First-principles data

When Mo2Al [P-3m1] is calculated with HSEsol, the computed E_g is 0.00 eV.
We ran MACE-MPA-0 (machine-learned potential) on Cs2SrCaBr6 [#225] and found that its formation enthalpy is -2.15 eV per atom.
When YbLu3Co8 [P-4m2] is calculated with DFT-PBEsol, the cell parameter a is 4.929 Å, the length of lattice vector c is 6.953 Å and the Lu–neighbour distance averaged over the 16 closest atoms is 2.919 Å.
When ordered Mg0.5Zn0.5Se [#122] is calculated with WC, the computed smallest direct gap is 1.829 eV.